{"formula": "Pd3PtAg2S6", "sg": "P-3m1", "case": "under 4 GPa", "xc": "PBEsol", "remark": "without LO-TO splitting", "highest optical phonon frequency at Γ [cm-1]": 360}
{"formula": "CdZnGeSe4", "sg": "I-4", "case": "+1.2% uniaxial strain along [100]", "xc": "r2SCAN", "remark": "without LO-TO splitting", "highest optical phonon frequency at Γ [cm-1]": 280}
{"formula": "ordered ZnSe0.125Te0.875", "sg": "P3m1", "case": "-3% biaxial strain in (10-10), no Poisson relaxation", "xc": "PBEsol", "remark": "without LO-TO splitting", "highest optical phonon frequency at Γ [cm-1]": 241}
{"formula": "MgMnSi", "sg": "P4/nmm", "xc": "rVV10", "remark": "not the ground state; without LO-TO splitting", "highest optical phonon frequency at Γ [cm-1]": 361}
{"formula": "La2Ni2Ga", "sg": "Immm", "xc": "r2SCAN", "remark": "without LO-TO splitting", "highest optical phonon frequency at Γ [cm-1]": 181}
{"formula": "OsOI2", "sg": "Immm", "xc": "r2SCAN+D3(BJ)", "remark": "without LO-TO splitting", "highest optical phonon frequency at Γ [cm-1]": 774}
{"formula": "PtS", "sg": "P42/m", "case": "+0.75% biaxial strain in the (001) plane", "xc": "GFN1-xTB (tight binding)", "remark": "without LO-TO splitting", "highest optical phonon frequency at Γ [cm-1]": 367}
{"formula": "Ag2CaPbBr6", "sg": "R3", "xc": "LC-ωPBE+SOC", "remark": "without LO-TO splitting", "highest optical phonon frequency at Γ [cm-1]": 181}